Computed values

Q: What does r2SCAN+rVV10 give for a neutral Sb atom on N's site in clean AlN(11-20) slab (1.07 nm² cell) (remark: includes a rearrangement of the surface)?
A: The mean length of the Sb atom's bonds to the host (in the top atomic layer) is 2.67 Å, the mean length of the Sb atom's bonds to the host (in the second atomic layer) is 2.69 Å, the mean length of the Sb atom's bonds to the host (in the third atomic layer) is 2.76 Å and the mean length of the Sb atom's bonds to the host (in the fourth atomic layer) is 2.53 Å.